Calculated properties

Compound	Space group	Method	Remark	Result
intermetallic BaZn2Al4Ga	Immm	DFT (r2SCAN)	-	average distance between Ga and its 2 nearest neighbours 2.484 angstrom
barium gallium iron selenide Ba8GaFe3Se4	Cm	DFT (r2SCAN)	-	average distance between Ga and its 2 nearest neighbours 2.607 angstrom; average distance between Fe and its 2 nearest neighbours 2.442 angstrom
molybdenum gallium boride Mo3GaB3	Imm2	DFT (r2SCAN)	-	average distance between Ga and its 2 nearest neighbours 2.419 angstrom
ordered LuAl0.75Ga0.25C	Cm	DFT (r2SCAN)	doubtful: two programs disagree under PBEsol	average distance between Ga and its 2 nearest neighbours 2.108 angstrom
Ga4N3P	Pm	DFT (r2SCAN)	-	average distance between Ga and its 2 nearest neighbours 1.990 angstrom
molybdenum gallium boride Mo3Ga2B2	Immm	DFT (r2SCAN)	-	average distance between Ga and its 2 nearest neighbours 2.193 angstrom